Task: estimate the hybrid DFT (HSE06) result for the O_i× defect in tetragonal TiPt in No. 123 (32-atom simulation cell).
Answer: density of states within about 0.4 eV of the Fermi level 0.723 states/eV per atom

Task: estimate the MS-PBEl result for the In_Ge defect in tetragonal Sr2Pt3Al4Ge in No. 115 (1 out of 4).
Answer: density of states within about 0.4 eV of the Fermi level 0.475 states/eV per atom

Task: estimate the r2SCAN+rVV10 result for the V_Mo× defect (site 3 of 3) in trigonal ZrMo3S7Te in No. 156 (36-atom simulation cell).
Answer: density of states within about 0.4 eV of the Fermi level 0.307 states/eV per atom

Q: What does DFT (r2SCAN) give for the V_Cu× defect in hexagonal Hf3Cu2Zn3 in No. 189 (24-atom simulation cell)?
A: The density of states within about 0.4 eV of the Fermi level is 0.760 states/eV per atom.

Q: What does mTASK give for tetragonal Zr5TaGe4 in No. 83?
A: The density of states within about 0.4 eV of the Fermi level is 0.540 states/eV per atom.

Task: estimate the SOGGA result for Zr2AuHg in Fmmm.
Answer: density of states within about 0.4 eV of the Fermi level 0.945 states/eV per atom

Q: What does DFT (PBEsol) give for fluorite-type PtIn2?
A: The density of states within about 0.4 eV of the Fermi level is 0.377 states/eV per atom.

Task: estimate the DFT-LDA result for Ba5CaSi12 in C2/m (far pair).
Answer: density of states within about 0.4 eV of the Fermi level 0.527 states/eV per atom

Task: estimate the DFT (PBEsol) result for orthorhombic Au6Sn3Bi in No. 36.
Answer: density of states within about 0.4 eV of the Fermi level 0.353 states/eV per atom

Q: What does hybrid DFT (HSE06) give for the V_S× defect (site 2 of 3) in monoclinic FeTa2S6 in No. 12 (27-atom simulation cell)?
A: The density of states within about 0.4 eV of the Fermi level is 0.126 states/eV per atom, the spin polarisation near the Fermi level is 43.63 %, the net spin moment of the cell is 8 μB and the largest spin moment on one atom is 3.235 μB.

Q: What does hybrid DFT (HSE06) give for a neutral O interstitial in VTiTaC3 in P3m1 (24-atom cell)?
A: The density of states within about 0.4 eV of the Fermi level is 0.223 states/eV per atom.

Task: estimate the DFT (r2SCAN) result for the Ni_Pd defect in tetragonal Sc2Pd2Ag in No. 127 (1 out of 12).
Answer: density of states within about 0.4 eV of the Fermi level 0.649 states/eV per atom

Q: What does DFT (PBEsol) give for monoclinic Rh3CuGa4 in No. 12?
A: The density of states within about 0.4 eV of the Fermi level is 0.328 states/eV per atom.

Q: What does r2SCAN+rVV10 give for the Cu_Ru defect in tetragonal YRu2Ga2B in No. 123 (1 out of 8)?
A: The density of states within about 0.4 eV of the Fermi level is 0.380 states/eV per atom.

Task: estimate the HISS result for tetragonal VMo7 in No. 123.
Answer: density of states within about 0.4 eV of the Fermi level 0.374 states/eV per atom

Q: What does WC give for the Sb_Pd defect (site 2 of 2) in TiAl3-type Pd3In in No. 139 (16.7% Sb doping)?
A: The density of states within about 0.4 eV of the Fermi level is 0.409 states/eV per atom.

Task: estimate the DFT (r2SCAN) result for a neutral Pt-on-Mg antisite in MgPt2Si2 in C2/m (30-atom cell).
Answer: density of states within about 0.4 eV of the Fermi level 0.280 states/eV per atom

Q: What does v2-sregTM give for a neutral Cu-on-Sn antisite in Ni3AgCu2Sn2 in P-4m2 (32-atom cell)?
A: The density of states within about 0.4 eV of the Fermi level is 0.505 states/eV per atom.

Task: estimate the MS-PBEl result for tetragonal Sr2YRh4Sb3 in No. 115 (remark: doubtful: the average over energy may be far from the value at the Fermi level itself, and can even change the other way).
Answer: density of states within about 0.4 eV of the Fermi level 0.641 states/eV per atom

Task: estimate the vdW-DF3-opt2 result for Hf3Si2 in P4/mbm.
Answer: density of states within about 0.4 eV of the Fermi level 0.670 states/eV per atom

Task: estimate the DFT (PBEsol) result for the Zr_Mo defect in A15 Mo3Sn in No. 223 (1 out of 24).
Answer: density of states within about 0.4 eV of the Fermi level 0.560 states/eV per atom

Q: What does DFT (PBEsol) give for orthorhombic SrAuP in No. 71 (remark: doubtful)?
A: The density of states within about 0.4 eV of the Fermi level is 0.150 states/eV per atom.

Q: What does AM05 give for tetragonal CrCuAl in No. 129?
A: The density of states within about 0.4 eV of the Fermi level is 0.483 states/eV per atom.

Q: What does MS-B86bl give for trigonal ordered In0.5Al0.5P0.5Sb0.5 in No. 156?
A: The density of states within about 0.4 eV of the Fermi level is 0.076 states/eV per atom.

Task: estimate the hybrid DFT (HSE06) result for tetragonal NbRu2Pt in No. 123.
Answer: density of states within about 0.4 eV of the Fermi level 0.504 states/eV per atom

Q: What does TM give for the As_Ge defect in trigonal Hf3GeCN in No. 164 (1 out of 6)?
A: The density of states within about 0.4 eV of the Fermi level is 0.337 states/eV per atom.

Task: estimate the hybrid DFT (HSE06) result for the V_Si× defect (next to 1 Ge, 3 Hf, 4 Si and 2 Ti) in monoclinic ordered Hf0.5Ti0.5Ge0.25Si1.75 in No. 5 (24-atom simulation cell).
Answer: density of states within about 0.4 eV of the Fermi level 0.348 states/eV per atom

Task: estimate the hybrid DFT (HSE06) result for Mg4BC in P3m1.
Answer: density of states within about 0.4 eV of the Fermi level 0.244 states/eV per atom

Q: What does DFT (PBEsol) give for anti-Th3P4-type Gd4Sb3?
A: The density of states within about 0.4 eV of the Fermi level is 3.055 states/eV per atom, the spin polarisation near the Fermi level is -76.14 % and the largest spin moment on one atom is 7.239 μB.

Q: What does hybrid DFT (HSE06) give for trigonal IrRu3Cu2 in No. 164?
A: The density of states within about 0.4 eV of the Fermi level is 0.679 states/eV per atom.

Task: estimate the DFT (r2SCAN) result for cubic Sc2Co6B in No. 225.
Answer: density of states within about 0.4 eV of the Fermi level 0.969 states/eV per atom

Q: What does MGGAC give for the Sr_i× defect in orthorhombic Sr5Pd2Ag in No. 69 (32-atom simulation cell)?
A: The density of states within about 0.4 eV of the Fermi level is 0.625 states/eV per atom.